Calculations on MgOsSe4 (space group Pna21) with HSE06 yield a calculated band gap E_g of 0.80 eV.
With HSE06, we obtain for HgZn₂Te₃ (space group Cc) a calculated band gap E_g of 1.33 eV.
With PBEsol, we obtain for Ta₂Nb₄InSn (space group Pmmm) a calculated band gap E_g of 0.00 eV.
Calculations on the (112) surface of Sr5Ge2N6 (space group C2/c) with r2SCAN yield an E_surf of 0.91 J/m^2.
Calculations on CuNi₆O₁₂ (space group C2/m) (temperature: 600) with self-consistent phonons (a learned potential corrected by r²SCAN+rVV10, on DFT's structure as the potential relaxed it when warm) yield a lattice anharmonicity σ at 600 K (SCPH with an r²SCAN-corrected force field, zero-point effects omitted) of 0.33.
With HSE06, we obtain for MgPtTeO6 (space group P42nm) (temperature: 300) a maximum directional lattice thermal conductivity κ_lat at T = 300 K (BTE with HSE06 force constants) of 42.32 W m-1 K-1, a direction-averaged LTC in the isotopically pure limit at 300 K (phonon BTE at the HSE06 level) of 35.52 W m-1 K-1, a proportion of heat-carrying phonon scattering due to 4-phonon interactions at 300 K (Peierls-Boltzmann equation, HSE06 hybrid functional) of 3.3 %, a thermal-conductivity-weighted median phonon mean free path at 300 K from HSE06 BTE calculations of 144.6 nm, a phonon thermal conductivity along a at 300 K from the BTE with HSE06 force constants of 30.94 W m-1 K-1 and a b-axis lattice thermal conductivity at 300 K (HSE06, phonon BTE) of 30.94 W m-1 K-1.
Calculations on Re5Al3 (space group P4/nmm) with r2SCAN yield a K_0 of 264 GPa.
With r2SCAN, we obtain for ordered ZnZr₀.₉₃₇₅Ti₀.₀₆₂₅N₂ (space group P3m1) a low-frequency dielectric constant of 40.6.